First-principles data

compound, space group, system, theory, remark, result
Ba₂O₆SnTa, P4/mmm, "m/n superlattice, m = 2, n = 2", DFT-r2SCAN, doubtful: it includes the strain energy of another functional's geometry, formation energy from the elements -2.81 eV/atom
HgZnSiS4, I-4, -, PET-OMAD-S (machine-learned potential), -, elastic constant C44 23.59 GPa; highest Γ-point phonon frequency of the simulation cell 504.1 cm⁻¹; ν_H 0.270; longitudinal wave velocity of the polycrystalline aggregate 3.873 km/s; polycrystalline transverse sound velocity 2.172 km/s; θ_D from the mean sound velocity 260.6 K